DFT results

Task: estimate the PBEsol result for Zr2Ti2CuAg (No. 6).
Answer: calculated E_g 0.00 eV

Q: What does HSE06 give for TiVO4(010) (No. 26) (8.7 Å thick film)?
A: The surface energy γ is 1.41 J/m^2.

Q: What does PBEsol give for In2Al2AsSb3(010) (No. 1) (11.0 Å thick film)?
A: The electron affinity χ is 4.24 eV.

Task: estimate the PET-OMat-S (machine-learned potential) result for Ag6Cu (No. 71).
Answer: volume per atom 17.0 A^3/atom